r2SCAN gives AuGeP [C2, monoclinic] an elastic constant C44 of 73.5 GPa, an elastic constant C55 of 75.6 GPa, an elastic constant C66 of 29.1 GPa, an elastic constant C15 of -31.4 GPa, an elastic constant C25 of -2.1 GPa and an elastic constant C35 of -54.5 GPa.
r2SCAN+U and HSE06 predicts that AgCoRhF6 [P312, trigonal] has an elastic constant C11 of 103 GPa, an elastic constant C12 of 62.6 GPa, an elastic constant C13 of 46.3 GPa, an elastic constant C33 of 50.8 GPa, an elastic constant C44 of 17.2 GPa and an elastic constant C15 of -4.5 GPa.
r2SCAN predicts that TaSb3O8 [Pc, monoclinic] has an elastic constant C44 of 58.0 GPa, an elastic constant C55 of 48.7 GPa, an elastic constant C66 of 111 GPa, an elastic constant C15 of 0.6 GPa, an elastic constant C25 of 2.6 GPa and an elastic constant C35 of 1.2 GPa.
r2SCAN and HSE06 predicts that Y3RuO7 [Amm2, orthorhombic] has an elastic constant C11 of 299 GPa, an elastic constant C12 of 127 GPa, an elastic constant C13 of 77.7 GPa, an elastic constant C22 of 293 GPa, an elastic constant C23 of 93.7 GPa and an elastic constant C33 of 136 GPa.
r2SCAN+rVV10 and r2SCAN gives GeSbP [Pm, monoclinic] an elastic constant C46 of -1.1 GPa.
r2SCAN predicts that CdZnGe2As4 [I-4, tetragonal] has an elastic constant C11 of 99.7 GPa, an elastic constant C12 of 47.6 GPa, an elastic constant C13 of 49.7 GPa, an elastic constant C33 of 95.1 GPa, an elastic constant C44 of 48.5 GPa and an elastic constant C66 of 46.5 GPa.
r2SCAN gives YWN3 [Pmc21] an elastic constant C44 of 74.1 GPa, an elastic constant C55 of 91.3 GPa and an elastic constant C66 of 108 GPa.
r2SCAN gives CdSiN2 [I-42d, tetragonal] an elastic constant C11 of 310 GPa, an elastic constant C12 of 127 GPa, an elastic constant C13 of 160 GPa, an elastic constant C33 of 233 GPa, an elastic constant C44 of 140 GPa and an elastic constant C66 of 110 GPa.
r2SCAN+rVV10 and r2SCAN gives CsSb [P212121] an elastic constant C44 of 5.0 GPa, an elastic constant C55 of 8.6 GPa and an elastic constant C66 of 2.5 GPa.
r2SCAN predicts that La2AgGaS5 [Cmc21, orthorhombic] has an elastic constant C44 of 23.5 GPa, an elastic constant C55 of 39.0 GPa and an elastic constant C66 of 31.1 GPa.
r2SCAN gives SrCaMgSi2O7 [P21] an elastic constant C44 of 60.4 GPa, an elastic constant C55 of 40.9 GPa, an elastic constant C66 of 32.9 GPa, an elastic constant C15 of 4.2 GPa, an elastic constant C25 of 2.0 GPa and an elastic constant C35 of -0.3 GPa.
r2SCAN predicts that CaAl2O4 [P21, monoclinic] has an elastic constant C44 of 49.9 GPa, an elastic constant C55 of 62.5 GPa, an elastic constant C66 of 45.3 GPa, an elastic constant C15 of 12.8 GPa, an elastic constant C25 of -2.3 GPa and an elastic constant C35 of 5.8 GPa.
r2SCAN predicts that Hf2ZrPt4Sb4 [I-42m, tetragonal] has an elastic constant C11 of 185 GPa, an elastic constant C12 of 98.9 GPa, an elastic constant C13 of 96.8 GPa, an elastic constant C33 of 182 GPa, an elastic constant C44 of 59.7 GPa and an elastic constant C66 of 66.2 GPa.
r2SCAN gives Lu2Ti2O7 [P21, monoclinic] an elastic constant C46 of -0.6 GPa.
r2SCAN and HSE06 predicts that MnV4Se8 [F-43m, cubic] has an elastic constant C11 of 94.0 GPa, an elastic constant C12 of 45.3 GPa and an elastic constant C44 of 36.9 GPa.
r2SCAN and PBEsol+U predicts that FeZr2S4 [Cm] has an elastic constant C44 of 37.5 GPa, an elastic constant C55 of 36.9 GPa, an elastic constant C66 of 36.1 GPa, an elastic constant C15 of 8.4 GPa, an elastic constant C25 of -9.1 GPa and an elastic constant C35 of -19.1 GPa.